[rev-vdW-DF2] Ti(NH2)I3 adsorbed on N/Ti-terminated TiN(100): Bader net charge Q_ads = -0.67 e, adsorbate-induced work function change, one adsorbate per 1.07 nm² = 1.01 eV, highest harmonic vibrational frequency of the adsorbate = 3437 1/cm
[rev-vdW-DF2] cyclo-[C(CH(CH₃)₂)CHCH₂C(CH₃)CHCH] on Ru(101̄5): Bader net charge Q_ads = -0.27 e, adsorbate-induced work function change, one adsorbate per 1.69 nm² = -0.71 eV, highest harmonic vibrational frequency of the adsorbate = 3058 1/cm
[r2SCAN+rVV10] SiF₂ on Ir(111) precovered with 0.25 ML O in fcc sites, (2×2) cell, coverage 0.98 × 10¹⁴ cm⁻², molecular state (remark: a bond of the surface opens): sum of the net atomic Bader charges over the adsorbate = 1.33 e, ΔΦ = 0.64 eV
[rev-vdW-DF2] SiCl₂ on Si-terminated C54 TiSi₂(111) with 17.6 preadsorbed Si atoms per nm², cell cross-section 1.36 nm^2 (remark: the surface itself rearranges; the layer rearranges into a lower form than its reference; the layer has a lower arrangement that the search missed; the search may have missed a lower arrangement of the layer): Bader net charge Q_ads = -0.18 e, Δφ on adsorption = 0.34 eV, highest harmonic vibrational frequency of the adsorbate = 511 1/cm
[r2SCAN+rVV10] B(OEt)3 adsorbed on hydroxylated α-Al2O3(0001), with 15.3 bridging OH per nm², coverage 0.73 × 10¹⁴ cm⁻², molecular state: sum of the net atomic Bader charges over the adsorbate = 0.00 e, adsorption-induced vacuum level shift = -0.11 eV
[r2SCAN+rVV10] acetylacetone (enol) adsorbed on amorphous SiO2 with 4.1 F per nm², coverage 0.69 × 10¹⁴ cm⁻², molecular state (remark: one small patch, and a learned potential made the glass; the surface is metastable, as it has a lower form): sum of the net atomic Bader charges over the adsorbate = 0.02 e, adsorption-induced vacuum level shift = -0.43 eV
[r2SCAN+rVV10] Ta(NMe2)5 adsorbed on bare NiAl(110), coverage 1.08 × 10¹⁴ cm⁻², molecular state: sum of the net atomic Bader charges over the adsorbate = -0.03 e, ΔΦ = -0.94 eV
[rev-vdW-DF2] Mo(111) with adsorbed CCCHCHCC: Bader net charge Q_ads = -3.01 e, adsorbate-induced work function change, one adsorbate per 1.2 nm² = -0.04 eV, highest harmonic vibrational frequency of the adsorbate = 3047 1/cm
[rev-vdW-DF2] Cu(111) with adsorbed SiCl₃: Bader net charge Q_ads = -0.20 e, adsorbate-induced work function change, one adsorbate per 0.9 nm² = 0.39 eV, highest harmonic vibrational frequency of the adsorbate = 487 1/cm
[rev-vdW-DF2] CH₃CH(CH₃)NCHCH adsorbed on the Ni/Si termination of NiSi(111): Bader net charge Q_ads = -1.44 e, adsorbate-induced work function change, one adsorbate per 1.16 nm² = -1.03 eV, highest harmonic vibrational frequency of the adsorbate = 3028 1/cm
[r2SCAN+rVV10] Pt(MeCp)Me3 adsorbed on hydroxylated monoclinic HfO2(-111), with 2.3 terminal OH, 2.3 bridging OH and 2.3 H2O per nm², coverage 0.76 × 10¹⁴ cm⁻², molecular state: sum of the net atomic Bader charges over the adsorbate = 0.03 e, adsorption-induced vacuum level shift = -0.09 eV
[rev-vdW-DF2] adsorbed CH₂NCH₂ on Si-terminated tetragonal WSi₂(112): Bader net charge Q_ads = -1.86 e, adsorbate-induced work function change, one adsorbate per 1.24 nm² = -0.42 eV, highest harmonic vibrational frequency of the adsorbate = 2962 1/cm
[r2SCAN+rVV10] AlCl₃ on GaN(0001), top Ga atoms three-quarters NH₂-terminated and one-quarter NH₃-terminated, coverage 0.95 × 10¹⁴ cm⁻², molecular state (remark: the slab has an unscreened polarization field): sum of the net atomic Bader charges over the adsorbate = -0.01 e, adsorption-induced vacuum level shift = 1.56 eV
[rev-vdW-DF2] Sc(cyclo[CCHCHCHCH]) adsorbed on Sc/Si-terminated ScSi(010) (axes c < a < b) (remark: the program warned about an electronic state): Bader net charge Q_ads = -0.46 e, adsorbate-induced work function change, one adsorbate per 1.16 nm² = 0.10 eV, highest harmonic vibrational frequency of the adsorbate = 3128 1/cm
[rev-vdW-DF2] Mo((CH3)3CN)(N(CH3)2)2 adsorbed on Si-terminated Mo3Si(110): Bader net charge Q_ads = -0.64 e, adsorbate-induced work function change, one adsorbate per 2.03 nm² = -0.87 eV, highest harmonic vibrational frequency of the adsorbate = 3037 1/cm
[r2SCAN+rVV10] AlMe2(OiPr) adsorbed on bare monoclinic ZrO2(-111), coverage 0.75 × 10¹⁴ cm⁻², molecular state: sum of the net atomic Bader charges over the adsorbate = 0.12 e, adsorption-induced vacuum level shift = -0.37 eV
[r2SCAN+rVV10] N2O adsorbed on Si(100)-(2×1), with one F on each dimer atom, coverage 0.85 per nm², intact (remark: at best metastable, as a reacted form is lower in r2SCAN+rVV10): sum of the net atomic Bader charges over the adsorbate = -0.01 e, adsorption-induced vacuum level shift = -0.10 eV
[rev-vdW-DF2] Al(CH₃CH(CH₂)CH₃)F adsorbate on the RhAl(110) slab with a terminating layer of Al and Rh: Bader net charge Q_ads = 0.35 e, adsorbate-induced work function change, one adsorbate per 1.01 nm² = -0.20 eV, highest harmonic vibrational frequency of the adsorbate = 2999 1/cm
[rev-vdW-DF2] BBB adsorbed on Si-terminated IrSi(011) (axes b < a < c): Bader net charge Q_ads = -0.28 e, adsorbate-induced work function change, one adsorbate per 1.57 nm² = 0.08 eV, highest harmonic vibrational frequency of the adsorbate = 1090 1/cm
[rev-vdW-DF2] CH₃CCHCCH₃ adsorbed on the Al/Sc termination of Al₃Sc(111): Bader net charge Q_ads = -2.27 e, adsorbate-induced work function change, one adsorbate per 1.16 nm² = -0.63 eV, highest harmonic vibrational frequency of the adsorbate = 2984 1/cm
[r2SCAN+rVV10] N₂ on an isolated monolayer of MoS₂, coverage 0.72 × 10¹⁴ cm⁻², molecular state: sum of the net atomic Bader charges over the adsorbate = -0.01 e, adsorption-induced vacuum level shift = -0.01 eV
[rev-vdW-DF2] cyclic C(CH₂CH₃)(O)CHCHCHCH adsorbed on the Co(0001) surface: Bader net charge Q_ads = -1.11 e, adsorbate-induced work function change, one adsorbate per 0.85 nm² = -1.19 eV, highest harmonic vibrational frequency of the adsorbate = 3077 1/cm
[rev-vdW-DF2] Ta(HN(CH3)2)(N(CH3)2)2N adsorbed on N-terminated ε-TaN(10-11): Bader net charge Q_ads = -0.21 e, adsorbate-induced work function change, one adsorbate per 1.96 nm² = -1.00 eV, highest harmonic vibrational frequency of the adsorbate = 3043 1/cm
[r2SCAN+rVV10] NO adsorbed on hydroxylated wurtzite ZnO(101̄0), with 3.0 terminal OH, 3.0 bridging OH and 3.0 H₂O per nm², coverage 0.75 × 10¹⁴ cm⁻², molecular state: sum of the net atomic Bader charges over the adsorbate = -0.03 e, adsorption-induced vacuum level shift = 0.00 eV, modulus of the adsorbate's Hirshfeld-projected spin magnetic moment = 0.96 μ_B